At the transition-state theory on optB88-vdW//r2SCAN+rVV10 level, the reaction O-H* + LaCp3 → O-La(C5H5)2* + CpH (LaCp3 = tris(cyclopentadienyl)lanthanum) on non-crystalline HfO2 with 6.7 surface OH groups per square nanometer (10 Pa gas pressure, 1.19 nm² cell) (remark: r2SCAN+rVV10 missed its lab check on sticking probabilities; one patch of a glass that a learned potential made) shows a log10 of the net rate per site in s⁻¹, ignoring competing reactions (150 °C) of 4.1, a log10 of the net rate per site in s⁻¹, ignoring competing reactions (250 °C) of 4.1, a log10 of the net rate per site in s⁻¹, ignoring competing reactions (350 °C) of 4.1 and a log10 of the net rate per site in s⁻¹, ignoring competing reactions (450 °C) of 4.0.
According to transition-state theory on rev-vdW-DF2//r2SCAN+rVV10, the reaction N-H* + RuO4 → N-RuO3(OH)* on Si(100)-(2×1), with one NH2 and one H on each dimer, and every NH2 on the same side of the row (1.18 nm² cell, gas at 10 Pa) (remark: this method missed its lab check on sticking probabilities; a lower, reacted state exists; an electron probably moves on adsorption; the product can fall back, so it assumes a further step that takes 1 s; with estimated vibrations) has a log10 of the net rate per site in s⁻¹, ignoring competing reactions (150 °C) of -18.4, a log10 of the net rate per site in s⁻¹, ignoring competing reactions (250 °C) of -17.5, a log10 of the net rate per site in s⁻¹, ignoring competing reactions (350 °C) of -16.8 and a log10 of the net rate per site in s⁻¹, ignoring competing reactions (450 °C) of -16.3.
At the transition-state theory on rev-vdW-DF2//r2SCAN+rVV10 level, the reaction [C5H7O2]* + Ru(cymene)(chd) → [C5H7O2]Ru(cymene)* + chd (Ru(cymene)(chd) = (1,3-cyclohexadiene)(p-cymene)ruthenium) at a full inhibitor layer of acetylacetone (enol) (bound by Hacac → C5H7O2* + ½ H2; 3.4 per nm²), less one molecule per cell, on TiN (100), bare (10 Pa gas pressure, 1.78 nm² cell) (remark: not checked against measurements; a higher saddle may lie on the way; a spectator ligand has slipped on or left its metal; from a constrained structure, not a true saddle; its electronic state is in doubt; with estimated vibrations) shows a log10 of the net rate per site in s⁻¹, ignoring competing reactions (150 °C) of -32.0, a log10 of the net rate per site in s⁻¹, ignoring competing reactions (250 °C) of -26.4 and a log10 of the net rate per site in s⁻¹, ignoring competing reactions (350 °C) of -22.5.
At the transition-state theory on r2SCAN+rVV10 level, the reaction Hf(NMe2)4 → C8H23HfN4* + H* (by C-H scission; Hf(NMe2)4 = tetrakis(dimethylamido)hafnium) at a full inhibitor layer of butyltrihydroxysilane (bound by Si(nBu)(OH)3 → SiC4H11O3* + ½ H2; 5.4 per nm²), less one molecule per cell, on bare Cu(111) slab (10 Pa gas pressure, 1.48 nm² cell) (remark: not checked against measurements; from a constrained structure, not a true saddle; the final products' energy is unknown; the inhibitors move aside, over an unknown barrier; the reference layer relaxed to a lower form; with estimated vibrations) shows a log10 of the net rate per site in s⁻¹, ignoring competing reactions (150 °C) of -42.2, a log10 of the net rate per site in s⁻¹, ignoring competing reactions (250 °C) of -35.2 and a log10 of the net rate per site in s⁻¹, ignoring competing reactions (350 °C) of -30.3.
At the transition-state theory on optB88-vdW//r2SCAN+rVV10 level, the reaction MoF6 → MoF4* + F* + F* at a full inhibitor layer of butanal (bound by butanal → C4H7O* + ½ H2; 5.9 per nm²) on bare Mo(110) slab (10 Pa gas pressure, 1.54 nm² cell) (remark: not checked against measurements; each molecule is taken to wait as the bound ion; from a constrained structure, not a true saddle; the adsorbed precursor is ionized, so this holds only at about one per cell; the inhibitors move aside, over an unknown barrier; the top may be a constrained point on the way into the layer; with estimated vibrations) shows a log10 of the net rate per site in s⁻¹, ignoring competing reactions (250 °C) of -7.0, a log10 of the net rate per site in s⁻¹, ignoring competing reactions (400 °C) of -3.4 and a log10 of the net rate per site in s⁻¹, ignoring competing reactions (550 °C) of -2.5.
At the transition-state theory on optB88-vdW//r2SCAN+rVV10 level, the reaction Co(CO)3(NO) → Co(CO)3* + NO* on bare Ru(0001) slab (10 Pa gas pressure, 1.01 nm² cell) (remark: r2SCAN+rVV10 missed its lab check on sticking probabilities; the product can fall back, so it assumes a further step that takes 1 s; the saddle may be that of another motion) shows a log10 of the net rate per site in s⁻¹, ignoring competing reactions (150 °C) of 1.4, a log10 of the net rate per site in s⁻¹, ignoring competing reactions (250 °C) of 1.1, a log10 of the net rate per site in s⁻¹, ignoring competing reactions (350 °C) of 0.9 and a log10 of the net rate per site in s⁻¹, ignoring competing reactions (450 °C) of 0.8.
At the transition-state theory on optB88-vdW//r2SCAN+rVV10 level, the reaction O-H* + Ru(EtCp)2 → O-Ru(EtCp)* + EtCpH (Ru(EtCp)2 = bis(ethylcyclopentadienyl)ruthenium) at a full inhibitor layer of (dimethylamino)trimethylsilane (bound by SiMe3(NMe2) + H* → SiC3H9* + C2H7N; 2.8 per nm²), less one molecule per cell, on wz-CoO(0001) with 5.7 bridging OH nm⁻², as a model of the native oxide on cobalt (10 Pa gas pressure, 1.40 nm² cell) (remark: not checked against measurements; this method nearly closes the oxide's gap; with estimated vibrations) shows a log10 of the net rate per site in s⁻¹, ignoring competing reactions (150 °C) of -17.0, a log10 of the net rate per site in s⁻¹, ignoring competing reactions (250 °C) of -13.9 and a log10 of the net rate per site in s⁻¹, ignoring competing reactions (350 °C) of -11.8.
At the transition-state theory on rev-vdW-DF2//r2SCAN+rVV10 level, the reaction Ti(NMe2)4 → Ti(NMe2)3* + NMe2* (Ti(NMe2)4 = tetrakis(dimethylamido)titanium) on disordered RuO2 layer on Ru(0001), with 3.8 OH per nm² (a model of ruthenium's native oxide) (10 Pa gas pressure, 1.57 nm² cell) (remark: this method missed its lab check on sticking probabilities; includes a change of the surface's moments; includes a rearrangement of the surface; its electronic state is in doubt; one patch of a glass that a learned potential made; other bonds change too; the product can fall back, so it assumes a further step that takes 1 s; with estimated vibrations) shows a log10 of the net rate per site in s⁻¹, ignoring competing reactions (150 °C) of -7.7, a log10 of the net rate per site in s⁻¹, ignoring competing reactions (250 °C) of -6.3, a log10 of the net rate per site in s⁻¹, ignoring competing reactions (350 °C) of -5.5 and a log10 of the net rate per site in s⁻¹, ignoring competing reactions (450 °C) of -6.8.